Simulation summary

## cubic C in Fd-3m, Te(C)
r²SCAN with HSE06 band edges results
remark: an unsure finite-size correction
no-phonon line energy for hole trapping by the defect in charge state +1: 3.11 eV
reorganisation energy λ for hole capture by a centre of charge +1: 0.55 eV
⟨ħω⟩ (h⁺ capture, initial q = +1): 89 meV
lower bound on the Huang–Rhys factor S for hole capture in charge state +1: 6.2
classical energy barrier for hole capture by multiphonon emission at charge +1: 2.99 eV
emission bandwidth at room temperature for hole capture by a center of charge +1: 0.54 eV

## α-Al2O3 in R-3c, Cr(Al)
HSE results
remark: this method missed its lab check on levels
no-phonon line energy for hole trapping by the defect in charge state -1: 5.92 eV
reorganisation energy λ for hole capture by a centre of charge -1: 1.66 eV
⟨ħω⟩ (h⁺ capture, initial q = -1): 78 meV
lower bound on the Huang–Rhys factor S for hole capture in charge state -1: 21.3
classical energy barrier for hole capture by multiphonon emission at charge -1: 2.75 eV
photoluminescence peak energy for radiative recombination of a valence-band hole with the defect in charge state -1: 4.27 eV

## ZrSiO4 in I41/amd, Au on Si's site
DD-RSH-CAM results
no-phonon line energy for hole trapping by the defect in charge state -2: 4.12 eV
reorganisation energy λ for hole capture by a centre of charge -2: 1.09 eV
⟨ħω⟩ (h⁺ capture, initial q = -2): 71 meV
classical energy barrier for hole capture by multiphonon emission at charge -2: 2.11 eV
photoluminescence peak energy for radiative recombination of a valence-band hole with the defect in charge state -2: 3.03 eV
emission bandwidth at room temperature for hole capture by a center of charge -2: 0.70 eV

## GaAl7N8 in Cm, Y on Ga's site, an ordered alloy
DD-RSH-CAM results
0–0 transition energy for electron capture starting from charge state +1: 5.27 eV
reorganization energy for electron capture by the q = +1 defect: 0.84 eV
mean phonon energy Eph for capture of an electron by the +1 charge state: 71 meV
lower bound on the Huang–Rhys factor S for electron capture in charge state +1: 11.8
classical NMP barrier (e⁻ capture, initial charge state +1): 5.88 eV
luminescence band maximum for radiative capture of an electron by the defect with charge +1: 4.44 eV

## orthorhombic ordered Hf0.5Zr0.5O2 in Cmmm, Ge(Zr)
DD-RSH-CAM results
0–0 transition energy for electron capture starting from charge state +1: 4.91 eV
reorganization energy for electron capture by the q = +1 defect: 1.62 eV
mean phonon energy Eph for capture of an electron by the +1 charge state: 50 meV
lower bound on the Huang–Rhys factor S for electron capture in charge state +1: 32.4
classical NMP barrier (e⁻ capture, initial charge state +1): 1.67 eV
luminescence band maximum for radiative capture of an electron by the defect with charge +1: 3.29 eV

## B-Ta2O5, As(Ta)
r²SCAN with HSE06 band edges results
no-phonon line energy for hole trapping by the defect in charge state -2: 2.61 eV
reorganisation energy λ for hole capture by a centre of charge -2: 0.86 eV
⟨ħω⟩ (h⁺ capture, initial q = -2): 78 meV
lower bound on the Huang–Rhys factor S for hole capture in charge state -2: 11.1
classical energy barrier for hole capture by multiphonon emission at charge -2: 0.88 eV
emission bandwidth at room temperature for hole capture by a center of charge -2: 0.64 eV

## wurtzite AlN in P63mc, P(N)
r²SCAN with HSE06 band edges results
0–0 transition energy for electron capture starting from charge state +1: 4.45 eV
reorganization energy for electron capture by the q = +1 defect: 0.70 eV
mean phonon energy Eph for capture of an electron by the +1 charge state: 73 meV
lower bound on the Huang–Rhys factor S for electron capture in charge state +1: 9.6
classical NMP barrier (e⁻ capture, initial charge state +1): 5.04 eV
emission FWHM at room temperature for electron capture in charge state +1: 0.56 eV

## orthorhombic Ta3N5 in Cmcm, Co(i)
r²SCAN with HSE06 band edges results
remark: a lower state may be missing
0–0 transition energy for electron capture starting from charge state +2: 1.18 eV
reorganization energy for electron capture by the q = +2 defect: 0.74 eV
mean phonon energy Eph for capture of an electron by the +2 charge state: 50 meV
lower bound on the Huang–Rhys factor S for electron capture in charge state +2: 14.8
classical NMP barrier (e⁻ capture, initial charge state +2): 0.07 eV

## CuAu-ordered Ga0.5Al0.5As, Ti(Al), ordered alloy
r²SCAN with HSE06 band edges results
remark: this method missed its lab check on levels
0–0 transition energy for electron capture starting from charge state +1: 1.08 eV
reorganization energy for electron capture by the q = +1 defect: 0.11 eV
mean phonon energy Eph for capture of an electron by the +1 charge state: 29 meV
lower bound on the Huang–Rhys factor S for electron capture in charge state +1: 3.9
classical NMP barrier (e⁻ capture, initial charge state +1): 2.07 eV
emission FWHM at room temperature for electron capture in charge state +1: 0.19 eV

## zinc-blende AlAs in F-43m, interstitial B
r²SCAN with HSE06 band edges results
remark: a lower state may be missing
no-phonon line energy for hole trapping by the defect in charge state 0: 1.31 eV
reorganisation energy λ for hole capture by a centre of charge 0: 0.41 eV
emission bandwidth at room temperature for hole capture by a center of charge 0: 0.36 eV

## sinoite (Si2ON2), Ba(Si)
DD-RSH-CAM results
0–0 transition energy for electron capture starting from charge state -1: 4.07 eV
reorganization energy for electron capture by the q = -1 defect: 1.38 eV
mean phonon energy Eph for capture of an electron by the -1 charge state: 93 meV
classical NMP barrier (e⁻ capture, initial charge state -1): 1.32 eV
luminescence band maximum for radiative capture of an electron by the defect with charge -1: 2.69 eV
emission FWHM at room temperature for electron capture in charge state -1: 0.87 eV

## wurtzite GaN in P63mc, Si(N)
HSE results
remark: not checked against measurements
no-phonon line energy for hole trapping by the defect in charge state -1: 1.73 eV
reorganisation energy λ for hole capture by a centre of charge -1: 0.49 eV
⟨ħω⟩ (h⁺ capture, initial q = -1): 63 meV
lower bound on the Huang–Rhys factor S for hole capture in charge state -1: 7.8
classical energy barrier for hole capture by multiphonon emission at charge -1: 0.79 eV
photoluminescence peak energy for radiative recombination of a valence-band hole with the defect in charge state -1: 1.24 eV

## ferroelectric LiNbO3 in R3c, Hf(Nb)
r²SCAN with HSE06 band edges + a polaron self-interaction correction results
remark: this method missed its lab check on levels
0–0 transition energy for electron capture starting from charge state 0: 3.95 eV
reorganization energy for electron capture by the q = 0 defect: 1.31 eV
mean phonon energy Eph for capture of an electron by the 0 charge state: 55 meV
lower bound on the Huang–Rhys factor S for electron capture in charge state 0: 23.9
classical NMP barrier (e⁻ capture, initial charge state 0): 1.34 eV
emission FWHM at room temperature for electron capture in charge state 0: 0.71 eV

## beta-Ga2O3 in C2/m, Bi on Ga's site, on the 4i site with 6 O neighbours at a mean 2.00 Å
HSE results
remark: a charge may not be stable
0–0 transition energy for electron capture starting from charge state +1: 2.13 eV
reorganization energy for electron capture by the q = +1 defect: 1.00 eV
mean phonon energy Eph for capture of an electron by the +1 charge state: 74 meV
lower bound on the Huang–Rhys factor S for electron capture in charge state +1: 13.5
classical NMP barrier (e⁻ capture, initial charge state +1): 0.32 eV
luminescence band maximum for radiative capture of an electron by the defect with charge +1: 1.12 eV

## 3R-MoS2 in R3m, Sn(Mo)
DD-RSH-CAM results
no-phonon line energy for hole trapping by the defect in charge state -2: 0.80 eV
reorganisation energy λ for hole capture by a centre of charge -2: 0.05 eV
photoluminescence peak energy for radiative recombination of a valence-band hole with the defect in charge state -2: 0.75 eV
emission bandwidth at room temperature for hole capture by a center of charge -2: 0.12 eV

## zinc-blende ZnSe in F-43m, Sn on Zn's site
DD-RSH-CAM results
remark: a charge may not be stable
no-phonon line energy for hole trapping by the defect in charge state +1: 1.61 eV
reorganisation energy λ for hole capture by a centre of charge +1: 0.52 eV
⟨ħω⟩ (h⁺ capture, initial q = +1): 23 meV
lower bound on the Huang–Rhys factor S for hole capture in charge state +1: 22.7
classical energy barrier for hole capture by multiphonon emission at charge +1: 0.57 eV
photoluminescence peak energy for radiative recombination of a valence-band hole with the defect in charge state +1: 1.09 eV

## rutile SnO2 in P42/mnm, W on Sn's site
HSE results
no-phonon line energy for hole trapping by the defect in charge state +1: 1.96 eV
reorganisation energy λ for hole capture by a centre of charge +1: 0.89 eV
⟨ħω⟩ (h⁺ capture, initial q = +1): 79 meV
lower bound on the Huang–Rhys factor S for hole capture in charge state +1: 11.1
classical energy barrier for hole capture by multiphonon emission at charge +1: 0.33 eV
photoluminescence peak energy for radiative recombination of a valence-band hole with the defect in charge state +1: 1.07 eV

## trigonal YOF, B(F)
r²SCAN with HSE06 band edges results
no-phonon line energy for hole trapping by the defect in charge state +2: 3.71 eV
reorganisation energy λ for hole capture by a centre of charge +2: 2.09 eV
⟨ħω⟩ (h⁺ capture, initial q = +2): 67 meV
classical energy barrier for hole capture by multiphonon emission at charge +2: 0.31 eV
emission bandwidth at room temperature for hole capture by a center of charge +2: 0.95 eV

## cubic Dy2O3 in Ia-3, As(O)
r²SCAN with HSE06 band edges results
remark: this method missed its lab check on levels
no-phonon line energy for hole trapping by the defect in charge state -1: 3.40 eV
reorganisation energy λ for hole capture by a centre of charge -1: 0.97 eV
⟨ħω⟩ (h⁺ capture, initial q = -1): 49 meV
lower bound on the Huang–Rhys factor S for hole capture in charge state -1: 19.9
classical energy barrier for hole capture by multiphonon emission at charge -1: 1.53 eV
emission bandwidth at room temperature for hole capture by a center of charge -1: 0.60 eV

## cubic AlSb in F-43m, Fe(i)
HSE results
remark: a lower state may be missing; this method missed its lab check on levels
no-phonon line energy for hole trapping by the defect in charge state 0: 1.33 eV
reorganisation energy λ for hole capture by a centre of charge 0: 0.10 eV
photoluminescence peak energy for radiative recombination of a valence-band hole with the defect in charge state 0: 1.23 eV
emission bandwidth at room temperature for hole capture by a center of charge 0: 0.17 eV

## 2H-WS2, Ru(W)
DD-RSH-CAM results
0–0 transition energy for electron capture starting from charge state +1: 1.26 eV
reorganization energy for electron capture by the q = +1 defect: 0.19 eV
mean phonon energy Eph for capture of an electron by the +1 charge state: 21 meV
lower bound on the Huang–Rhys factor S for electron capture in charge state +1: 9.2
classical NMP barrier (e⁻ capture, initial charge state +1): 1.52 eV
luminescence band maximum for radiative capture of an electron by the defect with charge +1: 1.08 eV

## tetragonal BaTiO3, As(Ba)
DD-RSH-CAM results
remark: the perfect host is probably unstable at 0 K
0–0 transition energy for electron capture starting from charge state +2: 3.07 eV
reorganization energy for electron capture by the q = +2 defect: 1.74 eV
mean phonon energy Eph for capture of an electron by the +2 charge state: 65 meV
classical NMP barrier (e⁻ capture, initial charge state +2): 0.25 eV
luminescence band maximum for radiative capture of an electron by the defect with charge +2: 1.33 eV
emission FWHM at room temperature for electron capture in charge state +2: 0.86 eV

## 3C-SiC in F-43m, Ba on Si's site
HSE results
0–0 transition energy for electron capture starting from charge state +2: 1.44 eV
reorganization energy for electron capture by the q = +2 defect: 0.44 eV
mean phonon energy Eph for capture of an electron by the +2 charge state: 68 meV
lower bound on the Huang–Rhys factor S for electron capture in charge state +2: 6.5
classical NMP barrier (e⁻ capture, initial charge state +2): 0.57 eV
luminescence band maximum for radiative capture of an electron by the defect with charge +2: 1.00 eV

## beta-Si3N4 in P63/m, interstitial Mn
DD-RSH-CAM results
remark: a lower state may be missing; this method missed its lab check on levels
no-phonon line energy for hole trapping by the defect in charge state +1: 4.33 eV
reorganisation energy λ for hole capture by a centre of charge +1: 0.65 eV
⟨ħω⟩ (h⁺ capture, initial q = +1): 93 meV
lower bound on the Huang–Rhys factor S for hole capture in charge state +1: 7.0
classical energy barrier for hole capture by multiphonon emission at charge +1: 5.22 eV
photoluminescence peak energy for radiative recombination of a valence-band hole with the defect in charge state +1: 3.68 eV

## rutile MgF2, C(F)
r²SCAN with HSE06 band edges results
0–0 transition energy for electron capture starting from charge state +1: 5.25 eV
reorganization energy for electron capture by the q = +1 defect: 5.33 eV
mean phonon energy Eph for capture of an electron by the +1 charge state: 28 meV
lower bound on the Huang–Rhys factor S for electron capture in charge state +1: 190.9
classical NMP barrier (e⁻ capture, initial charge state +1): 0.00 eV

## cubic BAs, H(As)
DD-RSH-CAM results
no-phonon line energy for hole trapping by the defect in charge state -1: 1.10 eV
reorganisation energy λ for hole capture by a centre of charge -1: 0.11 eV
⟨ħω⟩ (h⁺ capture, initial q = -1): 63 meV
lower bound on the Huang–Rhys factor S for hole capture in charge state -1: 1.8
classical energy barrier for hole capture by multiphonon emission at charge -1: 2.15 eV
photoluminescence peak energy for radiative recombination of a valence-band hole with the defect in charge state -1: 0.99 eV

## monoclinic ZrO2 in P21/c, Fe(i)
HSE results
remark: a lower state may be missing; this method missed its lab check on levels
0–0 transition energy for electron capture starting from charge state +3: 3.30 eV
reorganization energy for electron capture by the q = +3 defect: 1.35 eV
mean phonon energy Eph for capture of an electron by the +3 charge state: 80 meV
lower bound on the Huang–Rhys factor S for electron capture in charge state +3: 17.0
classical NMP barrier (e⁻ capture, initial charge state +3): 0.70 eV
luminescence band maximum for radiative capture of an electron by the defect with charge +3: 1.94 eV

## ZnO (zinc oxide), zinc-site potassium
DD-RSH-CAM results
remark: a lower state may be missing; this method missed its lab check on levels
0–0 transition energy for electron capture starting from charge state 0: 2.39 eV
reorganization energy for electron capture by the q = 0 defect: 1.08 eV
mean phonon energy Eph for capture of an electron by the 0 charge state: 43 meV
lower bound on the Huang–Rhys factor S for electron capture in charge state 0: 25.0
classical NMP barrier (e⁻ capture, initial charge state 0): 0.40 eV
luminescence band maximum for radiative capture of an electron by the defect with charge 0: 1.31 eV

## zincblende Ge0.5Si0.5, Ir(Si)
HSE results
0–0 transition energy for electron capture starting from charge state +1: 0.67 eV

## monoclinic ordered In0.125Al0.875N in Cm, La(In), ordered alloy
DD-RSH-CAM results
remark: a charge may not be stable
0–0 transition energy for electron capture starting from charge state +1: 3.91 eV
reorganization energy for electron capture by the q = +1 defect: 0.80 eV
mean phonon energy Eph for capture of an electron by the +1 charge state: 69 meV
lower bound on the Huang–Rhys factor S for electron capture in charge state +1: 11.5
classical NMP barrier (e⁻ capture, initial charge state +1): 3.04 eV
luminescence band maximum for radiative capture of an electron by the defect with charge +1: 3.12 eV

## YAG (Y3Al5O12), Ti(Al), site 16a, first coordination shell 6 × O, average site–O distance 1.92 Å
HSE results
remark: this method missed its lab check on levels
no-phonon line energy for hole trapping by the defect in charge state 0: 4.17 eV
reorganisation energy λ for hole capture by a centre of charge 0: 1.14 eV
⟨ħω⟩ (h⁺ capture, initial q = 0): 81 meV
lower bound on the Huang–Rhys factor S for hole capture in charge state 0: 14.2
classical energy barrier for hole capture by multiphonon emission at charge 0: 2.01 eV
photoluminescence peak energy for radiative recombination of a valence-band hole with the defect in charge state 0: 3.03 eV

## 2H-WSe2 in P63/mmc, C(i)
r²SCAN+rVV10 with HSE06 band edges results
remark: a lower state may be missing
0–0 transition energy for electron capture starting from charge state 0: 0.75 eV
reorganization energy for electron capture by the q = 0 defect: 0.35 eV
mean phonon energy Eph for capture of an electron by the 0 charge state: 20 meV
lower bound on the Huang–Rhys factor S for electron capture in charge state 0: 17.5
classical NMP barrier (e⁻ capture, initial charge state 0): 0.11 eV
emission FWHM at room temperature for electron capture in charge state 0: 0.33 eV